compound  space group  case  method  remark  result
RhCl adsorbed on Al/Rh-terminated RhAl(110) precovered with 7.9 CH per nm²  -  1.01 nm² cell  RPBE//rev-vdW-DF2  the same calculation in rev-vdW-DF2 missed its lab check on clean surfaces; the surface itself rearranges; the search may have missed a lower arrangement of the layer  formation energy relative to Rh(s), HCl(g) and H₂(g) -1.10 eV; coverage-induced change in adsorption energy from the clean surface (positive if weaker) -1.13 eV
non-crystalline In–Ga–Zn oxide with [In]:[Ga]:[Zn] = 1:1:2  -  Ga atom (bonded to 4 O; 3.16 Å from the defect) at an O vacancy holding one H (charge +1; as H on metal; the missing O was bonded to 1 In and 2 Zn; nearest metals Zn at 1.9 Å, Zn at 1.9 Å, In at 2.8 Å, Ga at 3.2 Å and Ga at 3.4 Å)  r2SCAN  not checked against measurements; a learned potential made the glass; without the cell's charged background, about 0.2 eV higher per unit of positive charge; with the core hole its sign may differ  initial-state Ga 1s core-level binding energy shift relative to the Ga average in the defect-free film 0.30 eV; initial-state chemical shift of the Ga 1s XPS binding energy from the same atom's defect-free value 0.30 eV
reaction Ti(N(CH3)2)3(Cp)* → Ti(CH3NCH2)(N(CH3)2)2(Cp)* + H* on Si-terminated C54-TiSi2(111) precovered with 13.2 H per nm²  -  1.82 nm² cell  harmonic transition-state theory on r²SCAN+rVV10//rev-vdW-DF2  the same calculation in rev-vdW-DF2 missed its lab check on clean surfaces' barriers; the surface itself rearranges; the layer rearranges into a lower form than its reference; the layer has a lower arrangement that the search missed; counts from the reactant's rearranged layer; the top may be too high, as its layer is in a higher form than the reactant's; the search may have missed a lower arrangement of the layer; may include a further rebuilding of the surface; no saddle, and the path may rise further; may be too fast, as any rise to the separated fragments isn't counted  log10(k1/s⁻¹), forward step, T = 200 °C 0.4; log10(k1/s⁻¹), forward step, T = 300 °C 2.3; log10(k1/s⁻¹), forward step, T = 400 °C 3.7
3C-carborundum  -  Al_Si–P_Si complex, in its lowest form at each charge  DD-r²SCAN  not checked against measurements  algebraically smallest eigenvalue of Pij, the elastic dipole tensor, in the 0 charge state (positive if the crystal expands) 0.8 eV; middle principal value of the elastic dipole tensor Pij at q = 0 (positive = expands the crystal) 1.3 eV; largest principal value of the elastic dipole tensor in charge state 0 (positive for lattice expansion) 1.9 eV
amorphous In-Zn-O with In:Zn = 5:1  -  In atom (bonded to 5 O; to 6 O without the defect; 2.55 Å from the defect) at an O vacancy holding one H (charge +1; as H on metal; the missing O was bonded to 2 In and 1 Zn; nearest metals Zn at 1.9 Å, In at 2.2 Å, In at 2.6 Å, Zn at 2.7 Å and In at 3.3 Å)  LAK on r²SCAN geometries  such values missed their lab check, which had only other elements; a learned potential made the glass; includes a lasting rearrangement of the glass  ¹¹⁵In nuclear quadrupole coupling constant (C_Q) -234 MHz
an intermediate of the gas-phase protolysis Pt(CH3)2CpI + HI → Pt(CH3)CpI2 + CH4  -  singlet, whose only reacting bonds are the old Pt-C and the new H-C  ωB97X-D3(BJ)  -  distance between the H and C atoms that become bonded in the reaction 1.15 Å; H–C Mayer BO (bond made in the reaction) 0.72
ligand redistribution AlH(CH₃)₂(g) + SiF₄(g) → AlH(CH₃)F(g) + SiF₃CH₃(g)  -  -  transition-state theory with Eckart tunneling on r²SCAN-D4//ωB97X-D3(BJ)  not checked against measurements  log₁₀ of the second-order rate constant (cm³ molecule⁻¹ s⁻¹) in the infinite-pressure limit at 100 °C -18.5; log₁₀ of the second-order rate constant (cm³ molecule⁻¹ s⁻¹) in the infinite-pressure limit at 200 °C -17.7; log₁₀ of the second-order rate constant (cm³ molecule⁻¹ s⁻¹) in the infinite-pressure limit at 300 °C -17.1; log₁₀ of the second-order rate constant (cm³ molecule⁻¹ s⁻¹) in the infinite-pressure limit at 400 °C -16.7
SiO₂/Si(001) interface at a compressive biaxial strain of 1.5%  -  Si atom (bonded to 3 Si at 2.34 to 2.40 Å; 3.5 Å from the defect's centre; 7.6 Å into the Si from the interface) at a Si vacancy (charge -1; spin moment 1 μB; 7.7 Å into the Si from the interface) in a stack  PBEsol ΔSCF on HSE06 geometries  atoms' shifts narrowly missed their lab check; one small model of the interface; the mean of any spin-split line; the frozen core made Si's shifts 12% too large in test molecules; not converged with the cell's size  binding-energy shift of the Si 2p photoemission line from its mean position in the defect-free Si interior -0.64 eV
the reaction SiH4* → SiH3* + H* on Si-terminated PtSi(011) (axes b < a < c) precovered with 3.8 CH2CHCH2 per nm²  -  1.58 nm² cell  rev-vdW-DF2  this method missed its lab check on clean surfaces' barriers; the barrier may be too low, as DFT didn't follow the whole path; it binds differently on the clean surface  coverage-induced shift of the transition-state energy from its clean-surface value, both relative to the gas phase 0.14 eV
indium gallium zinc oxide  P2/m, #10  N_O–V_In complex, Ga and Zn ordered in rows, charge +1, C1 symmetry, atom: the defect's N, with 2 O as neighbours  r2SCAN  the defect has a further local mode, which wasn't calculated  largest eigenvalue of the on-site force-constant matrix (all other atoms held fixed) 35.1 eV/Å²; on-site force constant along the intermediate principal axis (all other atoms fixed) 21.5 eV/Å²; minimum principal value of the onsite force-constant tensor Φii (all other atoms clamped) 3.19 eV/Å²
amorphous Ga-Zn-O with Ga:Zn = 1:2  -  Ga atom (neighbours O at 1.87, 1.89 and 1.91 Å; H at 1.52 Å; nearest metal Zn at 2.87 Å; 1.52 Å from the defect) at interstitial H (charge -1; as H on metal; nearest metals Ga at 1.5 Å, Ga at 2.6 Å, Zn at 2.9 Å, Zn at 3.0 Å and Ga at 3.1 Å)  HSE06 ΔSCF on r²SCAN geometries  not checked against measurements; a learned potential made the glass; usually not the lowest form at this charge; includes a lasting rearrangement of the glass; without the cell's charged background, about 0.2 eV higher per unit of positive charge  Ga 2p chemical shift in binding energy, referenced to the average of all Ga sites in the defect-free film -0.18 eV
hydrogen-covered AlN(0001)  -  reaction H* + H* → H2(g) (recombinative desorption) at two neighbouring top atoms (Al-H and Al-H), H on three top atoms in four, 1.00 nm² cell  r²SCAN+rVV10  not checked against measurements  E(separated products) − E(initial state) 2.64 eV; surface reaction energy before desorption of the gaseous product 2.22 eV; E_des of the gas-phase product 0.42 eV
Mo(110), with half a layer of O in threefold hollows (2×1)  -  Ti atom (in C9H21O3Ti; bonded to 3 O, and to 2 O of the surface) of reacted Ti(OiPr)4 (split into C9H21O3Ti (on Mo and O) and C3H7O (on Mo)), coverage 0.55 per nm²  r²SCAN+rVV10  other products may be lower  shortest Ti–O bond length 1.77 Å; longest Ti–O bond length 1.98 Å; distance from Ti to the nearest surface O atom 2.00 Å; longest Ti–O(surf) bond length 2.07 Å; height along the surface normal, measured from the adsorbate-free slab's topmost heavy atom 1.5 Å
non-crystalline In–Ga–Zn oxide with [In]:[Ga]:[Zn] = 5:1:3  -  Zn atom (bonded to 4 O at 1.88 to 1.99 Å), defect-free, quenched sample 5  LAK on r²SCAN geometries  such values missed their lab check; a learned potential made the glass  ⁶⁷Zn quadrupole coupling constant (C_Q) -18.9 MHz
palladium monosilicide  Pnma, #62  isolated [100] nanowire with a diameter of 0.97 nm, made, 28 atoms per repeat, as Pd14Si14  r2SCAN  partly reconstructed from the ideal cut  N(EF) 0.178 states/(eV atom)
amorphous Ga-Zn-O with Ga:Zn = 5:1  -  Ga atom (bonded to 4 O; 3.72 Å from the defect) at interstitial H (charge +1; as a hydroxyl; nearest metals Ga at 2.4 Å, Ga at 2.5 Å, Ga at 2.5 Å, Zn at 3.0 Å and Ga at 3.1 Å)  HSE06 on r²SCAN geometries  such values missed their lab check; a learned potential made the glass  C_Q(⁷¹Ga) -12.2 MHz
aqueous conversion of [Ce(C4H2O4)(H2O)8]⁺ (capped square antiprismatic, doublet, ligand bound by 1 carboxyl O) to [Ce(C4H2O4)(H2O)6]⁺ (square antiprismatic, doublet, ligand bound by 2 carboxyl O)  -  balanced by liquid water; ligand, in any protonation state: maleate  r²SCAN-D4/SMD//B3LYP-D4 with no outer waters  not checked against measurements; Ce's f orbital was held fixed, which can move it by several kJ/mol  Gibbs energy change under standard-state conditions at 25 °C -10.8 kJ mol⁻¹
cubic cadmium(II) telluride  -  Ge_Cd center, net spin 0 μB at charge +2 and 1 μB at charge +1  HISS  such values missed their lab check  E_rel (q = +2, from the q = +1 geometry) 0.42 eV; Huang–Rhys factor S for relaxation in charge state +2 from the geometry of charge state +1 28; ħω_eff, charge state q = +2, along the +2/+1 configuration coordinate 14 meV; E_rel (q = +1, from the q = +2 geometry) 0.44 eV; Huang–Rhys factor S for relaxation in charge state +1 from the geometry of charge state +2 32; ħω_eff, charge state q = +1, along the +2/+1 configuration coordinate 14 meV
monoclinic hafnium(IV) oxide  P2₁/c, #14  F_O–S_O complex, charge 0, spin 1/2, on the O site with 3 Hf at a mean 2.08 Å and the O site with 3 Hf at a mean 2.08 Å, about C1 symmetry, nucleus: Hf with 5 O at 2.12 to 2.20 Å, 1 F at 2.30 Å and 1 S at 2.40 Å, with the most spin  HSE06  this charge is never the stable one  ∫(ρ↑ − ρ↓) dV over the atom's Voronoi cell 0.368 electrons; site-projected net spin of s character (PAW sphere) 0.002 electrons; Np↑ − Np↓ in the atom's PAW sphere 0.003 electrons; Nd↑ − Nd↓ in the atom's PAW sphere 0.335 electrons
N_O point defect close to the interface of amorphous HfO₂ on amorphous In₂O₃  -  2.3 Å into the amorphous In2O3 from interface 1  r2SCAN  one site in one model; the glass itself may hold the carrier; includes a wider rearrangement of the stack; the same calculation in HSE06 missed its lab check  thermodynamic charge-state transition energy (+5/+4) measured from the valence band top of amorphous In₂O₃ 0.98 eV; thermodynamic charge-state transition energy (+4/+2) measured from the valence band top of amorphous In₂O₃ 1.05 eV
non-crystalline In–Ga–Zn oxide with [In]:[Ga]:[Zn] = 4:1:1  -  In atom (with a share of the trapped electrons; neighbours O at 2.04, 2.10, 2.29 and 2.36 Å; nearest metal In at 2.66 Å; 2.27 Å from the defect) at an O vacancy (charge 0; the missing O was bonded to 3 In; nearest metals In at 1.5 Å, In at 2.3 Å, In at 2.8 Å, In at 3.8 Å and In at 3.9 Å)  r²SCAN ΔSCF  not checked against measurements; a learned potential made the glass; includes a lasting rearrangement of the glass  In 3d chemical shift in binding energy, referenced to the average of all In sites in the defect-free film 0.13 eV
Ga–O bond cleavage in Ga(OH)F(H₂O)-OGa(OH)₂(H₂O) (a cluster model of Ga₂O₃) by HF in aqueous solution  -  3 further explicit waters, etchant at 1 mol/L, a path on which the metal first binds the new group  LC-ωPBE-D3(BJ)/SMD//B3LYP-D4  this method missed its lab check; includes the metal's uptake of water; the metal may hold too few waters; forms with a further bridge, which can be much lower, were left out  G_rel of the reactant complex (RC) at 25 °C, with the infinitely separated reactants set to zero -21.0 kJ mol⁻¹; first transition-state free energy with respect to infinitely separated reactants (gallium–fluorine bond formation and hydrogen transfer, 25 °C) 14.2 kJ mol⁻¹; ΔGPC relative to isolated reactants (T = 25 °C) -19.4 kJ mol⁻¹
interstitial H in non-crystalline In-Si oxide of metal ratio In:Si = 5:1  -  -  DD-PBE0  a learned potential made the glass; not checked against measurements; some of its traps are shallow in r2SCAN, and may ionise in a larger cell  standard deviation over samples of the +1/-1 transition level, between each charge's most stable site 0.09 eV
GaAs (F-43m) with F on 3.12% of the As sites (6.9×10²⁰ cm⁻³)  -  periodic array of neutral dopants, at the undoped r2SCAN lattice, site symmetry mm2, no spin-orbit coupling  r2SCAN  not checked against measurements  change in VBM energy due to doping, with the host atom cores as reference -0.093 eV; band-unfolding weight of the VBM state 86 %; F contribution to the valence band maximum 0.4 %; energy shift of the bottom of the conduction band on doping, with the cores of the host atoms lined up 0.121 eV; retained spectral weight at the conduction band minimum (CBM) 79 %; F contribution to the conduction band minimum 0.1 %